{"formula": "K2Mn2C12O12·2H2O", "sg": "P21/c", "case": "neutral potassium vacancy, K-rich chemical potentials", "xc": "r2SCAN+rVV10", "formation energy [eV]": 3.77}
{"formula": "Mn2NbSe6", "sg": "C2/m", "case": "neutral niobium vacancy, Nb-rich chemical potentials", "xc": "r2SCAN+rVV10", "formation energy [eV]": 4.05}
{"formula": "LaC6N9", "sg": "Cmcm", "case": "neutral carbon vacancy, Wyckoff position 16h (0.14, 0.36, 0.55), in the C-rich limit", "xc": "r2SCAN meta-GGA", "formation energy [eV]": 0.35}
{"formula": "TiS3", "sg": "P21/m", "case": "neutral titanium vacancy, Ti-rich chemical potentials", "xc": "r2SCAN+rVV10", "remark": "ends as S on Ti's site beside a vacancy of S", "formation energy [eV]": 6.66}
{"formula": "BiCuF6", "sg": "R-3", "case": "neutral F vacancy, F-rich", "xc": "r2SCAN meta-GGA", "formation energy [eV]": 1.80}
{"formula": "Heusler Co2HfSn", "sg": "Fm-3m", "case": "neutral cobalt vacancy, Co-rich chemical potentials", "xc": "r2SCAN meta-GGA", "formation energy [eV]": 0.80}
{"formula": "La5Ni2Al3", "sg": "Cmcm", "case": "neutral La vacancy, site 8g at 0.22 0.76 0.25, La-rich", "xc": "r2SCAN meta-GGA", "formation energy [eV]": 1.61}
{"formula": "ScP3O9", "sg": "Cc", "case": "neutral phosphorus vacancy, lattice site 4a (0.25 0.31 0.26), μ_P at the P-rich limit", "xc": "r2SCAN meta-GGA", "formation energy [eV]": 11.39}
{"formula": "Zr5Al3C", "sg": "P63/mcm", "case": "neutral carbon vacancy, C-rich chemical potentials", "xc": "r2SCAN meta-GGA", "formation energy [eV]": 1.28}
{"formula": "corundum-type Mg4Ta2O9", "sg": "P-3c1", "case": "neutral magnesium vacancy, Wyckoff 4d, x = 1/3, y = 2/3, z = 0.31, magnesium-rich growth", "xc": "r2SCAN meta-GGA", "formation energy [eV]": 9.16}
{"formula": "C8H12O4", "sg": "P-1", "case": "neutral C vacancy, site 2i at 0.09 0.23 0.46, C-rich", "xc": "r2SCAN+rVV10", "formation energy [eV]": -0.02}
{"formula": "NiScAlO4", "sg": "Imma", "case": "neutral nickel vacancy, Ni-rich chemical potentials", "xc": "r2SCAN+U", "formation energy [eV]": 4.51}
{"formula": "CrP", "sg": "Pnma", "case": "neutral phosphorus vacancy, P-rich chemical potentials", "xc": "r2SCAN meta-GGA", "formation energy [eV]": 2.84}
{"formula": "Sr6YRh(BO3)6", "sg": "R-3", "case": "neutral oxygen vacancy, at (0.04, 0.16, 0.39), Wyckoff 18f, μ_O at the O-rich limit", "xc": "r2SCAN meta-GGA", "formation energy [eV]": 4.53}
{"formula": "orthorhombic AgInS2", "case": "neutral silver vacancy, Ag-rich chemical potentials", "xc": "r2SCAN meta-GGA", "formation energy [eV]": 1.20}
{"formula": "CaCo2Ge2", "sg": "I4/mmm", "case": "neutral calcium vacancy, Ca-rich chemical potentials", "xc": "r2SCAN meta-GGA", "formation energy [eV]": 3.42}
{"formula": "Mg7NiO8", "sg": "P4/mmm", "case": "neutral O vacancy, site 2e at 0 0.5 0.5, O-rich", "xc": "r2SCAN+U", "formation energy [eV]": 6.05}
{"formula": "Al2WO6", "sg": "P42/mnm", "case": "neutral O vacancy, site 8j at 0.3 0.3 0.33, O-rich", "xc": "r2SCAN meta-GGA", "formation energy [eV]": 5.50}
{"formula": "D03 Ta3W", "sg": "Fm-3m", "case": "neutral W vacancy, W-rich", "xc": "r2SCAN meta-GGA", "formation energy [eV]": 4.01}
{"formula": "V3As2", "sg": "P4/m", "case": "neutral vanadium vacancy, 2e (0, 0.5, 0), V-rich environment", "xc": "r2SCAN meta-GGA", "formation energy [eV]": 0.99}
{"formula": "SrMnSbF", "sg": "P4/nmm", "case": "neutral F vacancy, F-rich", "xc": "r2SCAN meta-GGA", "formation energy [eV]": 6.51}
{"formula": "TiAl3", "sg": "I4/mmm", "case": "neutral aluminum vacancy, 4e (0, 0, 0.44), Al-rich environment", "xc": "r2SCAN meta-GGA", "formation energy [eV]": 1.98}
{"formula": "BaZnBi2", "sg": "I4/mmm", "case": "neutral bismuth vacancy, Wyckoff 4c, x = 0, y = 0.5, z = 0, bismuth-rich", "xc": "r2SCAN+rVV10", "formation energy [eV]": 1.06}
{"formula": "Ag2GeO3", "sg": "P212121", "case": "neutral germanium vacancy, Ge-rich chemical potentials", "xc": "r2SCAN meta-GGA", "remark": "ends as Ag on Ge's site beside a vacancy of Ag", "formation energy [eV]": 7.61}